Crystal, Symmetry, Case, Functional, Result
orthorhombic ZrPdSi, "Pnma, orthorhombic", under biaxial strain of +1.5% in the (001) plane, DFT (PBEsol), mean atomic volume 16 Å^3/atom
cubic Mn4C, "Pm-3m, cubic", keeping the Mn4N lattice, HSE06 hybrid DFT, calculated bandgap 0.0 eV
trigonal CdLaAu2Zn2, "P-3m1, trigonal", +1.5% [11-20] uniaxial strain, BLYP, calculated bandgap 0.0 eV
FeNi2Te4, C2/m, -, PET-OMat-S (machine-learned potential), mean atomic volume 20 Å^3/atom
cubic Ca2C, "Fm-3m, cubic", -, DFT (PBEsol), mean atomic volume 20 Å^3/atom
trigonal TaMoCN, "P3m1, trigonal", under biaxial strain of -0.5% in the (0001) plane, r2SCAN meta-GGA, strain perpendicular to the (0001) plane 0.228 %
monoclinic CrBi4Te7, "C2/m, monoclinic", under biaxial strain of +0.8% in the (010) plane, PBEsol+DMFT, largest paramagnetic-state d-shell local moment at long times 4.013 μ_B; largest instantaneous d-shell magnetic moment 4.134 μ_B
tetragonal PuGa, "I4/mmm, tetragonal", -, r2SCAN+SOC, calculated bandgap 0.0 eV
tetragonal Sc5Sb4S, "I4/m, tetragonal", -, PET-OMat-S (machine-learned potential), C44 24.66 GPa; ν_VRH 0.269; polycrystalline P-wave velocity 4.793 km/s; polycrystalline transverse sound velocity 2.695 km/s; Θ_D (elastic) 309.6 K
trigonal Mn2W7, "P-3m1, trigonal", -, optPBE-vdW, total magnetic moment per atom 0.3 μB per atom
orthorhombic Y2Pd2Co, "Immm, orthorhombic", at 15 gigapascals, DFT (PBEsol), mean atomic volume 17 Å^3/atom
triclinic Mg2ZnCdO4, "P1, triclinic", P1 ordering, DFT (PBEsol), E_form -1.9 eV per atom